transition-state theory on r2SCAN+rVV10 gives the reaction Mo(NMe2)4 → Mo(NMe2)3* + NMe2* (Mo(NMe2)4 = tetrakis(dimethylamido)molybdenum) at a full inhibitor layer of butanethiol (bound by BuSH → C4H9S* + ½ H2; 5.9 per nm²) on clean Mo(110) (at a gas pressure of 10 Pa, in a 1.54 nm² simulation cell) (remark: not checked against measurements; a surface atom is drawn up, over an unknown barrier; from a constrained structure, not a true saddle; the final products' energy is unknown; with estimated vibrations) a log10(r_net / s⁻¹) per site at 150 °C, competing reactions neglected of -88.7, a log10(r_net / s⁻¹) per site at 250 °C, competing reactions neglected of -72.8 and a log10(r_net / s⁻¹) per site at 350 °C, competing reactions neglected of -62.0.
transition-state theory on rev-vdW-DF2//r2SCAN+rVV10 predicts that the reaction O-H* + MoO2Br2 → O-MoO2Br* + HBr at a full inhibitor layer of bis(dimethylamino)dimethylsilane (bound by SiMe2(NMe2)2 + H* → SiC4H12N* + C2H7N; 1.8 per nm²), less one molecule per cell, on amorphous Al2O3 with 7.2 OH per nm² (1.11 nm² cell, gas at 10 Pa) (remark: not checked against measurements; one patch of a glass that a learned potential made; the slab has a lower form; with estimated vibrations) has a log10(r_net / s⁻¹) per site at 250 °C, competing reactions neglected of 3.9, a log10(r_net / s⁻¹) per site at 400 °C, competing reactions neglected of 2.9 and a log10(r_net / s⁻¹) per site at 550 °C, competing reactions neglected of 2.2.
transition-state theory on rev-vdW-DF2//r2SCAN+rVV10 gives the reaction O-H* + MoCl5 → O-MoCl4* + HCl at a full inhibitor layer of butylphosphonic acid (bound by BuPO3H2 + OH* → PC4H10O3* + H2O; 1.4 per nm²) on native oxide of tungsten, modeled as amorphous WO3 with 4.1 OH per nm² (at a gas pressure of 10 Pa, in a 1.46 nm² simulation cell) (remark: not checked against measurements; from a constrained structure, not a true saddle; one patch of a glass that a learned potential made; the products lie above the transition state; the separated products may be too high; with estimated vibrations) a log10(r_net / s⁻¹) per site at 250 °C, competing reactions neglected of -4.2, a log10(r_net / s⁻¹) per site at 400 °C, competing reactions neglected of -2.9 and a log10(r_net / s⁻¹) per site at 550 °C, competing reactions neglected of -2.2.
transition-state theory on r2SCAN+rVV10 gives the reaction O-H* + AlMe3 → O-AlMe2* + CH4 (AlMe3 = trimethylaluminium) at a full inhibitor layer of acetic acid (bound by AcOH + OH* → C2H3O2* + H2O; 3.4 per nm²) on amorphous SiO2 with 4.1×10¹⁴ OH/cm² (at a gas pressure of 10 Pa, in a 1.45 nm² simulation cell) (remark: not checked against measurements; one patch of a glass that a learned potential made; the slab has a lower form; with estimated vibrations) a log10(r_net / s⁻¹) per site at 150 °C, competing reactions neglected of 0.6, a log10(r_net / s⁻¹) per site at 250 °C, competing reactions neglected of 0.5 and a log10(r_net / s⁻¹) per site at 350 °C, competing reactions neglected of 0.2.